DFT results

Pm-3m YAg(111) on R-3c Ga2O3(0001) | r2SCAN+rVV10 (remark: this method failed a lab check: work of separation) | work of interfacial separation 3.75 J m-2
rhombohedral Ba2NF(0001) on tetragonal Ga2Te5(100) | r2SCAN+rVV10 | work of interfacial separation 0.41 J m-2 | shortest interfacial contact distance 3.05 Å | interface dipole -1.91 eV
orthorhombic PtSi(011) on orthorhombic BaMgF4(010) | r2SCAN+rVV10 (remark: this method failed a lab check: work of separation) | work of interfacial separation 0.51 J m-2
TiN(001) in contact with HfN(001) | r2SCAN+rVV10 | work of separation (WoS) 1.61 J m-2 | Wad (capped at 2γ_metal) 1.61 J m-2 | equilibrium wetting angle θeq 96 deg | interfacial distance 2.49 Å
cubic MgAu(110) on rutile-type RuO2(110) | r2SCAN+rVV10 | work of interfacial separation 2.41 J m-2 | shortest interfacial contact distance 1.99 Å | work function difference (MgAu minus RuO2) -1.23 eV
Im-3m Mo(110) on Immm V3B4(001) | r2SCAN+rVV10 | work of interfacial separation 5.17 J m-2 | shortest interfacial contact distance 2.45 Å | work function difference (Mo minus V3B4) 0.69 eV
Pm-3m CuAu3(111) on Pn-3m SiC2N4(111) | r2SCAN+rVV10 (remark: this method failed a lab check: work of separation) | work of interfacial separation 0.59 J m-2
orthorhombic Cr3C2(001) on tetragonal Ba4Sb2O(101) | r2SCAN+rVV10 (remark: this method failed a lab check: work of separation) | work of interfacial separation 1.52 J m-2
Pnma Ni2Si(101) on R-3m Bi2Te2S(0001) | r2SCAN+rVV10 (remark: this method failed a lab check: work of separation) | work of interfacial separation 0.97 J m-2
tetragonal HgCdTe2(001) [zincblende (100)] on cubic BAs(100) | r2SCAN+rVV10 | work of interfacial separation 1.29 J m-2 | shortest interfacial contact distance 2.26 Å | interface dipole -0.79 eV
α-Co2Si(001) on cubic Ir(111) | r2SCAN+rVV10 | work of interfacial separation 4.72 J m-2 | shortest interfacial contact distance 2.37 Å | work function difference (Co2Si minus Ir) -0.89 eV
cubic CoSi(110) on hexagonal TaS2(0001) | r2SCAN+rVV10 | work of interfacial separation 0.88 J m-2 | shortest interfacial contact distance 2.16 Å | work function difference (CoSi minus TaS2) -1.06 eV